crystal	symmetry	system	method	remark	result
cubic ZnS	#216	γ-line for a rigid shift of 1/2[1-10] on the (111) plane, shuffle-set slip	DFT (r2SCAN)	not checked against measurements	unstable stacking-fault energy, also relaxed sideways 854 mJ/m²; fraction of the full slip at which the generalized stacking fault energy peaks, also relaxed laterally 0.5
CdS	P63mc	slip by 1/3[-12-10] on (10-10), between atomic planes 2.36 Å apart, under 2% compressive biaxial strain in the plane	LDA on r²SCAN geometries	not checked against measurements	γ<sub>us</sub> (normal relaxation only) 480 mJ/m²